Computed values

HSE06 predicts that the (110) surface of Ru3PtGeSi3 [P4mm] (8.5 Å film) (remark: doubtful) has an electronic DOS in a window of about ±0.2 eV centered on the Fermi energy of 0.243 states/eV per atom.

HISS predicts that the (110) surface of In5Sn6 [C2/m] (16.2 Å film) has an electronic DOS in a window of about ±0.2 eV centered on the Fermi energy of 0.392 states/eV per atom.

HISS gives La2SrP [R3m] an electronic DOS in a window of about ±0.2 eV centered on the Fermi energy of 1.153 states/eV per atom and a Fermi velocity averaged over the Fermi surface of 2.298 10⁵ m/s.

PBEsol gives ThCr2Si2-type Fe2ErGe2 [I4/mmm] an electronic DOS in a window of about ±0.2 eV centered on the Fermi energy of 2.226 states/eV per atom, a spin polarization ratio near the Fermi energy of -80.21 % and a highest spin moment of any atom of 2.554 Bohr magnetons.

r2SCAN+rVV10 predicts that RuB [I41md] has an electronic DOS in a window of about ±0.2 eV centered on the Fermi energy of 0.612 states/eV per atom and a Fermi velocity averaged over the Fermi surface of 3.257 10⁵ m/s.

SG4 predicts that the (101) surface of Sc2RuZn2 [I4/mmm] (12.6 Å film) (remark: doubtful) has an electronic DOS in a window of about ±0.2 eV centered on the Fermi energy of 0.453 states/eV per atom.

HSE06 gives the (100) surface of SrGaSb [Pnma] (12.1 Å film) an electronic DOS in a window of about ±0.2 eV centered on the Fermi energy of 0.291 states/eV per atom.

PBEsol gives Cu5Au [P-62m] an electronic DOS in a window of about ±0.2 eV centered on the Fermi energy of 0.317 states/eV per atom.